Computed values

Y2Pd5Si2 (P4/mmm), neutral Ar interstitial, 36-atom cell / PBEsol / density of states within about 0.4 eV of the Fermi level: 0.335 states/eV per atom
ZrIr2 (Fd-3m) / r2SCAN / density: 15.63 g/cm³ / mean distance to the nearest neighbour: 2.764 Å / lattice constant a: 7.394 Å / mean distance from Ir to its 6 nearest neighbours: 2.614 Å [experiment: a = 7.359 Å (C15)]
orthorhombic zinc(II) selenide (ZnSe) (Pmmn) / r2SCAN / theoretical smallest direct gap: 1.868 eV [experiment: ZnSe (F-43m): band gap = 2.69 eV (bulk, UV-Vis absorption)]
Ru6RhAl7 (P4/mmm), Ni substituting for Ru (site 3 of 3), 8.33% Ni / r2SCAN / lattice constant a: 2.971 Å / lattice constant c: 20.86 Å / mean distance from the doped site to its 8 nearest neighbours: 2.568 Å / change in volume per atom: -0.737 %
trigonal Ba1 Ga2 Ge2(10-11) slab (P-3m1), film thickness 13.4 Å / r2SCAN / mean distance to the nearest neighbour: 2.665 Å / distance between the film's outermost nuclei: 10.98 Å / shortest distance between two atoms: 2.418 Å
orthorhombic La2 Mg1(100) slab (Cmcm), film thickness 7.6 Å / PBEsol / work function: 2.90 eV
orthorhombic Ca1 Mg1 P1 Sb1 Sr1 (Cmc2_1), neutral strontium vacancy (V_{Sr}), 30-atom supercell / HSE06 / theoretical widest gap near the Fermi level: 1.434 eV / theoretical gap between filled and empty levels: 0.000 eV
monoclinic Ba5 Mg1(100) slab (C2/m), film thickness 13.6 Å / mBEEF (remark: doubtful: it includes the strain energy of another functional's geometry) / surface energy: 0.26 J/m2
cubic C1 Ni3 Zn1 (Pm-3m), zinc-site copper (Cu_{Zn}), 1 out of 8 / PET-OMAD-S (machine-learned potential) / substitution energy: 0.84 eV
Ag3ZnIn3 (P63/mmc), (0001) surface, 6.7 Å film / r2SCAN / density of states within about 0.2 eV of the Fermi level: 0.522 states/eV per atom
orthorhombic Ag2 Ca3 N2 Rh2 Sr1 (Fmmm) / HSE06 / density of states within about 0.4 eV of the Fermi level: 0.331 states/eV per atom / shear modulus (Hill average): 39.89 GPa / Young's modulus (Hill average): 101.5 GPa / energy of mixing from Ca2RhAgN and Sr2RhAgN in the P4/mmm structure: 11.75 meV/atom / Poisson's ratio (Hill average): 0.272 / longitudinal speed of sound in a polycrystal: 4.850 km/s
monoclinic Au5 Cu4 Ga2(100) slab (C2/m), film thickness 12.8 Å / r2SCAN / work function: 4.69 eV
tetragonal Br1 Cl5 Pt1 Tl2(100) slab (I4mm), film thickness 13.8 Å / LDA / ionization potential: 7.02 eV
tetragonal Al1 Ba1 Ga3(100) slab (I4mm), film thickness 6.8 Å / HSE06 (remark: doubtful) / work function: 3.64 eV
orthorhombic Ru1 Ti3 (Cmcm) / SevenNet-0 (machine-learned potential) / volume: 16.0 Å³/atom
orthorhombic Bi1 Pd2 (Cmc2_1) / PET-MAD-S 1.6 (machine-learned potential) / formation energy: -0.22 eV/atom
rhombohedral Fe1 Ni6 (R-3) / r2SCAN / volume: 10.7 Å³/atom
tetragonal Br1 Sb1 Sr2(101) slab (I4_1/amd), film thickness 11.6 Å / PBEsol / ionization potential: 2.99 eV
monoclinic As1 Se2 (C2/m), sheet, 1-layer-thick film / rVV10 / electron affinity: 4.35 eV
Co3PdZr2Si4 (C222) / r2SCAN / density of states within about 0.4 eV of the Fermi level: 0.552 states/eV per atom / shear modulus (Hill average): 105.5 GPa / Young's modulus (Hill average): 267.3 GPa / energy of mixing from Co2ZrSi2 and Pd2ZrSi2 in the I4/mmm structure: 35.06 meV/atom / Poisson's ratio (Hill average): 0.267 / longitudinal speed of sound in a polycrystal: 6.929 km/s
monoclinic O6 Si2 Ti1 (Cc) / PBEsol / volume: 15.8 Å³/atom
hexagonal magnesium boron nitride, magnesium-site germanium (Ge_{Mg}) (4-fold site), 1 out of 24 / GW (G0W0@r²SCAN) / theoretical widest gap near the Fermi level: 1.599 eV / theoretical gap between filled and empty levels: 1.599 eV
InAl2As3 (Cc), Ti substituting for Al (site 1 of 2), 1 in 12 / r2SCAN / lattice constant a: 7.121 Å / lattice constant b: 12.38 Å / lattice constant c: 7.112 Å / mean distance from the doped site to its 4 nearest neighbours: 2.525 Å / change in volume per atom: 0.635 %
monoclinic Sb2 Sc2 Se3 Te3 (Cm), sheet, 1-layer-thick film / r²SCAN+rVV10 (remark: doubtful: it includes the strain energy of another functional's geometry) / formation energy: -0.80 eV/atom
cubic F3 Fr1 Mn1 (Pm-3m), neutral fluorine vacancy (V_{F}), 30-atom supercell / PBEsol / mean outward shift of the defect site's first shell of neighbours: 0.005 Å / largest shift of a host atom: 0.136 Å
hexagonal Ag1 Ni1 S2 (P6_3/mmc) / PBEsol / theoretical band gap: 0.00 eV
TiBi2FeO6 (R3), neutral O vacancy (4-fold site), 30-atom cell, from the pure elements / r2SCAN / formation energy: 4.08 eV
monoclinic calcium pyroniobate (Ca2Nb2O7) (C2/m), (110) surface, film thickness 16.4 Å / r2SCAN / electron affinity: 2.71 eV
trigonal Ir1 Y1 Zn1 (P31m), neutral yttrium self-interstitial (Y_{i}), 27-atom supercell / r2SCAN (remark: doubtful: a label or description may not fit the structure that was computed) / density of states within about 0.4 eV of the Fermi level: 0.507 states/eV per atom
Mo4 W5, (100) film, ca. 9 Å thick, outermost tungsten exchanged for ruthenium / BLYP / density of states within about 0.2 eV of the Fermi level: 0.816 states/eV per atom
In1 Sb1 Se3, neutral selenium vacancy (V_{Se}) (next to 1 In and 2 Sb) in a sheet, 20-atom supercell / PBEsol / height between the outermost atoms: 6.893 Å / mean outward shift of the defect site's first shell of neighbours: 0.013 Å / largest shift of a host atom: 0.455 Å
hexagonal Sc5 Si3 (P6_3/mcm), silicon-site copper (Cu_{Si}), 1 out of 12 / HSE06 (remark: doubtful: it includes the strain energy of another functional's geometry) / substitution energy: 2.20 eV